compound & symmetry & case & method & remark & result \\
\hline
the gas-phase reaction HfCpCl3 + Si(OH)(CH3)(OSiH3)2 → Hf(OSi(CH3)(OSiH3)2)Cl3 + CpH & - & second reactant: a molecular model of a silanol beside a methyl; surface modeled: a low-k organosilicate & transition-state theory with Eckart tunneling on ωB97M-V//ωB97X-D3(BJ) & not checked against measurements; another of the model's groups binds in the highest saddle, which may lie too low & log10 of the per-collision reaction probability at 100 °C in the high-pressure limit -15.9; log10 of the per-collision reaction probability at 200 °C in the high-pressure limit -14.5; log10 of the per-collision reaction probability at 300 °C in the high-pressure limit -13.5; log10 of the per-collision reaction probability at 400 °C in the high-pressure limit -12.7 \\
reaction Ti(CH3)2Cp2* → Ti(CH2)(CH3)Cp2* + H* on Si-terminated TiSi(210) (axes b < c < a) & - & - & rev-vdW-DF2 & this method missed its lab check; the barrier may be too low, as DFT didn't follow the whole path & energy barrier for the surface reaction from the adsorbed initial state 1.01 eV; E$_{TS}$ − E(gas-phase reactant) -0.06 eV \\
HfPtGa & P-62c & r2SCAN structure & r2SCAN + Boltzmann transport with a constant mean free path & not checked against measurements & Δρ$_{⊥}$/ρ$_{0}$ (orbital, averaged over three axes, Bλ = 100 T·nm) 1.9 %; Δρ$_{⊥}$/ρ$_{0}$ (orbital, averaged over three axes, Bλ = 1000 T·nm) 61 %; longitudinal orbital MR (three-axis average, field × mean free path = 100 T nm) 0.84 %; longitudinal orbital MR (three-axis average, field × mean free path = 1000 T nm) 22 % \\
gas-phase reaction H2O2 → H2 + O2 & - & - & optB88-vdW//PBE0-D3(BJ) & not checked against measurements & 298 K enthalpy of reaction 104.3 kJ/mol \\